Computed values

r2SCAN meta-GGA gives the (101) surface of BaAg2Sn2 [I4/mmm] a work function of 2.67 eV.
r2SCAN meta-GGA predicts that the (01-11) surface plane of RbZn2Sb2 [P-3m1] has a work function of 3.93 eV.
r2SCAN meta-GGA gives the (041) surface plane of RbAg2Au3 [Cmmm] a work function of 3.45 eV.
GGA-PBEsol gives the (201) surface plane of Pd2InSb [P4/mmm] a work function of 4.46 eV.
GGA-PBEsol predicts that the (0001) surface plane of ScHfNb4 [P-3m1] has a work function of 3.28 eV.
r2SCAN meta-GGA gives the (100) surface plane of Au2Cd3 [Cmcm] a work function of 3.91 eV.
r2SCAN meta-GGA gives the (112) surface of Ta3Mo4Re2Fe [P4/mmm] a work function of 4.21 eV.
r2SCAN meta-GGA predicts that the (110) surface plane of KV4O8 [I4/m] has a work function of 3.30 eV.
GGA-PBEsol gives the (112) surface plane of Zr2BeSi2As2 [P-4m2] a work function of 4.43 eV.
r2SCAN+rVV10 gives the (10-1) surface of HgGeSe [P21/m] a work function of 4.38 eV.
r2SCAN meta-GGA gives the (10-10) surface plane of TaMo2 [P-3m1] a work function of 3.94 eV.
r2SCAN meta-GGA gives the (110) surface plane of Cu6Be6Zn [I4/mmm] a work function of 5.03 eV.
r2SCAN meta-GGA gives the (104) surface of Fe3Ni2Cu3 [P4/mmm] a work function of 4.86 eV.
GGA-PBEsol predicts that the (113) surface plane of PrCr2Si2C [P4/mmm] has a work function of 4.10 eV.
r2SCAN meta-GGA gives the (210) surface plane of LiNi2Si [Fm-3m] (no spin) a work function of 3.80 eV.
r2SCAN meta-GGA predicts that the (110) surface plane of Th2NiC2 [I4/mmm] (no spin) has a work function of 2.93 eV.
GGA-PBEsol predicts that the (110) surface plane of Li2AgAu [Fm-3m] has a work function of 3.64 eV.
r2SCAN meta-GGA gives the (100) surface plane of IrAlSi [Aea2] a work function of 4.61 eV.
r2SCAN meta-GGA predicts that the (100) surface plane of NaCl-type DySb has a work function of 4.11 eV.
r2SCAN meta-GGA predicts that the (310) surface plane of Nb4NiGe [I422] (no spin) has a work function of 4.05 eV.
r2SCAN meta-GGA predicts that the (102) surface plane of BaFe2Sb2 [I4/mmm] has a work function of 4.11 eV.
r2SCAN+rVV10 gives the (010) surface plane of La2RuN3 [C2/c] a work function of 3.84 eV.
r2SCAN+rVV10 predicts that the (100) surface plane of In3O4 [Fd-3m] has a work function of 3.65 eV.
r2SCAN meta-GGA predicts that the (110) surface plane of BaIr2Si2 [P2_1/c] has a work function of 2.63 eV.
GGA-PBEsol predicts that the (105) surface plane of Ni2Ir2Pt [I4/mmm] (no spin) has a work function of 5.50 eV.
r2SCAN+rVV10 gives the (132) surface plane of Ti3Ru2OsP3 [Pnma] a work function of 4.44 eV.
r2SCAN meta-GGA gives the (201) surface plane of alpha-Zr5Si4 a work function of 4.00 eV.
r2SCAN+rVV10 gives the (21-30) surface plane of RaTiS3 [P6_3/mmc] a work function of 4.85 eV.
r2SCAN meta-GGA predicts that the (001) surface of PbP [Pmma] has a work function of 3.75 eV.
r2SCAN meta-GGA predicts that the (100) surface plane of ScAgSn [F-43m] has a work function of 3.73 eV.
r2SCAN+rVV10 gives the (14-50) surface plane of Pb4Bi3 [P6_3/m] a work function of 4.01 eV.
r2SCAN+rVV10 gives the (110) surface plane of MgIn [P4/mmm] a work function of 4.02 eV.